[HSE06@PBE] PbMgSSe (space group P3m1, no. 156), under 2 GPa: calculated bandgap = 1.7 eV